Computed values

RhIr3 [Pm-3m]; r2SCAN+SOC (remark: doubtful); average Fermi velocity 5.500 10⁵ m/s